| formula | space group | system | method | remark | formation energy per atom [eV atom⁻¹] | experiment |
|---|---|---|---|---|---|---|
| PdNi₃Ge₂ | P4mm | - | SCAN | doubtful: it includes the strain energy of another functional's geometry | -0.39 | - |
| NbSBr₂ | C2 | - | rev-vdW-DF2 | - | -1.07 | - |
| C₆H₄Br₂O₂Te | Pc | - | PBEsol+D3 | doubtful: it includes the strain energy of another functional's geometry | -0.10 | - |
| 2H-WSSe | - | - | SevenNet-l3i5 (machine-learned potential) | doubtful: it includes the strain energy of another functional's geometry | -0.68 | - |
| PbAu₂GeO₄ | I222 | - | HSE06 | - | -0.74 | - |
| TiPo | P6₃/mmc | - | r²SCAN+SOC | - | 0.07 | - |
| Pd₂AuCuSn₄ | P-31m | - | r2SCAN | - | -0.28 | - |
| Hg₃ZrSe₂Br₆ | P2₁/c | - | TPSS | doubtful: it includes the strain energy of another functional's geometry | -0.85 | - |
| rhombohedral AgBiSe₂ | R-3m | - | r2SCAN | - | -0.32 | AgBiSe2 (P-3m1): formation enthalpy = -94.1 kJ/mol (298 K, EMF) |
| CaTcF₆ | Fm-3m | - | PBEsol | - | -2.70 | - |
| Co₄NiPd₃ | R-3m | - | TM | doubtful: it includes the strain energy of another functional's geometry | 0.11 | - |
| Pt₅Cd | Cmmm | - | PBEsol | - | -0.14 | - |
| Tl₂CuAuI₆ | I4/mmm | - | HSE06 | - | -0.42 | - |
| Rb₂NaAuH₆ | I4/mmm | - | PET-MAD-S 1.6 (machine-learned potential) | - | -0.13 | - |
| Sn3Ge5Si6 | Cm | - | PBEsol | - | 0.08 | - |
| MnCu₂Ga | F-43m | - | r2SCAN | - | -0.11 | - |
| Zr₅FeZn₄ | P4/mmm | - | LDA | - | -0.30 | - |
| Mg₂RhCuO₆ | R3 | - | RPA@r²SCAN | - | -1.44 | - |
| Rb₂CdPbTe₄ | I-42m | - | PET-OMAD-S (machine-learned potential) | - | -0.55 | - |
| FeCo2Pt4Ni | P2/m | - | PBEsol | - | -0.11 | - |
| Sn2MnTe4 | R-3m | - | r²SCAN+rVV10 | - | -0.34 | - |
| Nb₅W₄Ta | P4/mmm | - | HSE06 | - | -0.03 | - |
| Ba₂Ca₂Hg₂AsPBi₂ | Cm | - | r2SCAN | - | -0.95 | - |
| Ag6Sn | R-3m | - | r2SCAN | - | 0.04 | - |
| SnZnGe2O6 | R3 | R3 order with 29% unlike pairs | PBEsol | - | -1.45 | - |
| BaAgLiSe₂ | Cmme | - | SevenNet-l3i5+D3(BJ) (machine-learned potential) | - | -1.16 | - |
| CaNi2Al | P4/mmm | - | PBEsol | - | -0.25 | - |
| SrMg₂Au₂Al₂ | R-3m | - | PBEsol | - | -0.46 | - |
| ZrRuSi | Pnma | - | GAM | - | -1.08 | - |
| Co₆RhNi | Pmm2 | - | MACE-MPA-0 (machine-learned potential) | - | 0.02 | - |
| SrBi₄O₆Br₂ | I4/mmm | - | LDA | doubtful: it includes the strain energy of another functional's geometry | -1.69 | - |
| Mo₃Si₅Ge | C2 | - | r²SCAN+SOC | - | -0.36 | - |